r²SCAN+rVV10 run on polar Pca2_1 Hf₀.₅Zr₀.₅O₂(111) slab between the (0001) faces of two ruthenium electrodes shorted together, 6 cation planes thick, ordered alloy, hcp Ru strained to fit the film, abrupt single-domain model, polarization counted from cubic fluorite, with 1/2 H added for each outermost cation at its top interface, polarized away from the top interface, at the interface that the polarization points away from (remark: not checked against measurements) finished: areal density of contacts between hydrogen in the film and ruthenium in the electrode = 4.4 per nm², shortest H(film)–Ru(electrode) distance = 1.62 Å, ⟨d⟩ of H(film)–Ru(electrode) contacts = 1.62 Å, areal density of contacts between oxygen in the film and ruthenium in the electrode = 8.8 per nm², shortest O(film)–Ru(electrode) distance = 1.99 Å, ⟨d⟩ of O(film)–Ru(electrode) contacts = 2.19 Å